DFT results

PBEsol predicts that TiVO4 (Cmmm) has a volume per atom of 10.0 A^3/atom.